Simulation summary

bare Cu2O(111), surface Cu atom (bonded to O, and to Cl of the adsorbate; 0.7 Å below the adsorbate-free surface's top heavy atom) beside reacted SiH2Cl2 (split into ClH2Si (on Cu and O) and Cl (on Cu)), coverage 0.81 per nm² by HSE06 ΔSCF on r²SCAN+rVV10 geometries (remark: its lab check passed, but had no case like this; another termination may be more stable; the surface is metastable, as it has a lower form; includes a rearrangement of the slab; other products may be lower; less sure for a transition metal in a compound) → Cu 2p3/2 core-level shift with respect to the substrate line 0.35 eV